Simulation summary

When the neutral v_Sc defect in Sc-Ti-Ir compound ScTiIr in P31m (27-atom host supercell, chemical potentials taken from the elemental phases) is calculated with PET-OMat-S (machine-learned potential), the formation energy is 3.00 eV. When the neutral v_As defect (next to 1 Al and 3 Ga) in ordered Ga0.375Al0.625P0.5As0.5 in R3m (48-atom host supercell, chemical potentials taken from the elemental phases) is calculated with GGA-PBEsol, the formation energy is 3.17 eV. When the neutral v_Ga defect (site 1 of 2) in barium gallium silicide (Ba2Ga3Si) in Fmmm (24-atom host supercell, chemical potentials taken from the elemental phases) is calculated with GGA-PBEsol, the formation energy is 1.80 eV. When a neutral Sr vacancy in SrCuMnSe3 in P21/m (24-atom cell, from the pure elements) is calculated with GGA-PBEsol, the formation energy is 3.73 eV. When the neutral v_Te defect (next to 1 Mg and 3 Zn) in ordered Mg0.5Zn0.5Te in Pnma (32-atom host supercell, chemical potentials taken from the elemental phases) is calculated with GGA-PBEsol, the formation energy is 2.71 eV. We ran r²SCAN on the neutral Sn_S defect (site 3 of 3) in ordered ZrSnS1.5Se2.5 in P3m1 (36-atom host supercell, chemical potentials taken from the elemental phases) (remark: doubtful: it includes the strain energy of another functional's geometry) and found that its formation energy is 4.20 eV. We ran PET-OMAD-S (machine-learned potential) on the neutral v_Mo defect (site 2 of 4) in molybdenum carbide (Mo4C3) in R3m (28-atom host supercell, Mo-rich regime) and found that its formation energy is 2.54 eV. We ran PET-MAD-S 1.6 (machine-learned potential) on the neutral Ag_Au defect (site 2 of 2) in Mg2Sc2Au2AgZn in P-4m2 (32-atom host supercell, chemical potentials taken from the elemental phases) and found that its formation energy is 1.09 eV. When the neutral v_Al defect (site 3 of 3) in La-Pt-Al-Sn compound La2Pt3Al4Sn in P-4m2 (30-atom host supercell, chemical potentials taken from the elemental phases) is calculated with r²SCAN, the formation energy is 1.06 eV. When the neutral Cs_i defect in Cs2SiH6 in P-3m1 (54-atom host supercell, chemical potentials taken from the elemental phases) is calculated with HSE (remark: doubtful: it includes the strain energy of another functional's geometry), the formation energy is 4.36 eV. We ran GGA-PBEsol on the neutral v_Zn defect in barium calcium zinc selenide (BaCa2ZnSe4) in Cmcm (32-atom host supercell, chemical potentials taken from the elemental phases) and found that its formation energy is 3.04 eV. When the neutral v_Ga defect (site 3 of 8) in ordered GaTe0.125Se0.625S0.25 in P1 (32-atom host supercell, chemical potentials taken from the elemental phases) is calculated with r2SCAN+D3(BJ) (remark: doubtful), the formation energy is 2.53 eV. When the neutral v_Sn defect (12-fold site) in La-Rh-Sn compound LaRhSn5 in P4/mmm (28-atom host supercell, chemical potentials taken from the elemental phases) is calculated with SOGGA (remark: doubtful: it includes the strain energy of another functional's geometry), the formation energy is 1.02 eV. When a neutral N vacancy (site 4 of 4) in TaNb4CN4 in I4mm (50-atom cell, from the pure elements) is calculated with PET-MAD-S 1.6 (machine-learned potential), the formation energy is 1.01 eV. We ran HSE on the neutral v_Pt defect in W-Pt compound WPt12 in Im-3 (26-atom host supercell, W-rich regime) (remark: doubtful: it includes the strain energy of another functional's geometry) and found that its formation energy is 1.25 eV. We ran MACE-MPA-0 (machine-learned potential) on the neutral v_Rb defect in rubidium silver bromide (RbAgBr3) in I4/m (30-atom host supercell, chemical potentials taken from the elemental phases) and found that its formation energy is 4.17 eV. When the neutral Co_Si defect (6-fold site) in hafnium cobalt silicide (Hf3Co4Si4) in Immm (33-atom host supercell, chemical potentials taken from the elemental phases) is calculated with MACE-MPA-0 (machine-learned potential), the formation energy is 2.64 eV. We ran GGA-PBEsol on the neutral v_Ca defect (site 2 of 2) in calcium bismuth antimonide (Ca2BiSb) in R3m (32-atom host supercell, chemical potentials taken from the elemental phases) and found that its formation energy is 2.65 eV. When a neutral Al vacancy (site 1 of 2) in Ga2Al3As5 in C2 (40-atom cell, from the pure elements) is calculated with LDA (remark: doubtful: it includes the strain energy of another functional's geometry), the formation energy is 4.36 eV. We ran HSE on the neutral v_Se defect (next to 2 Mo and 1 Sn) in tin molybdenum selenide (SnMoSe4) in Cm (36-atom host supercell, chemical potentials taken from the elemental phases) (remark: doubtful: it includes the strain energy of another functional's geometry) and found that its formation energy is 0.97 eV. When the neutral v_Te defect (site 5 of 5) in Zr3SeTe5 in P3m1 (36-atom host supercell, chemical potentials taken from the elemental phases) is calculated with HSE06+D3(BJ) (remark: doubtful: it includes the strain energy of another functional's geometry), the formation energy is 3.85 eV. When a neutral Ni-on-Al antisite (next to 6 Al, 1 Ni, 3 Pt and 4 Ru) in Ru2PtNiAl4 in R-3m (32-atom cell, from the pure elements) is calculated with SevenNet-0 (machine-learned potential), the formation energy is 1.75 eV. We ran HSE on the neutral v_Zr defect in Zr-Ag-Zn-Sn compound ZrAgZnSn in Pmmm (32-atom host supercell, chemical potentials taken from the elemental phases) (remark: doubtful: it includes the strain energy of another functional's geometry) and found that its formation energy is 2.36 eV. When the neutral v_Ga defect (site 5 of 5) in ordered Ga2.5Al0.5N2As in Cm (36-atom host supercell, chemical potentials taken from the elemental phases) is calculated with MACE-MPA-0 (machine-learned potential), the formation energy is 2.40 eV. We ran PET-OMAD-S (machine-learned potential) on a neutral Ge vacancy (site 2 of 7) in SnGe13 in Imm2 (28-atom cell, Ge-rich) and found that its formation energy is 1.53 eV. We ran LDA on the neutral P_i defect in ordered GaP0.875As0.125 in Fmm2 (32-atom host supercell, chemical potentials taken from the elemental phases) (remark: doubtful: it includes the strain energy of another functional's geometry) and found that its formation energy is 3.17 eV. We ran r²SCAN on a neutral Se-on-Te antisite (next to 1 Cd and 3 Hg) in Cd2Hg3Se2Te3 in Cm (30-atom cell, from the pure elements) and found that its formation energy is -0.18 eV. When a neutral Mg vacancy (next to 8 Ca and 6 Mg) in Ca3Mg2Al in P2/m (48-atom cell, from the pure elements) is calculated with rMS-RPBEl (remark: doubtful: it includes the strain energy of another functional's geometry), the formation energy is 0.70 eV. When the neutral v_Pd defect (9-fold site) in strontium palladium silicide (SrPd3Si) in P4/nmm (40-atom host supercell, chemical potentials taken from the elemental phases) is calculated with OFR2 (remark: doubtful: it includes the strain energy of another functional's geometry), the formation energy is 1.30 eV. We ran MACE-MPA-0 (machine-learned potential) on a neutral Ir-on-In antisite in HfIrIn in P-62m (27-atom cell, from the pure elements) and found that its formation energy is 0.02 eV. We ran LDA on a neutral Se vacancy (next to 3 Ba, 2 Pb and 1 Sr) in Ba2SrPbSe4 in P2/m (32-atom cell, from the pure elements) (remark: doubtful: it includes the strain energy of another functional's geometry) and found that its formation energy is 4.08 eV. We ran GGA-PBEsol on a neutral Pt vacancy (next to 1 Al, 2 Ge, 4 Pt and 4 Sc) in Sc2Pt4AlGe in Amm2 (24-atom cell, from the pure elements) and found that its formation energy is 2.23 eV.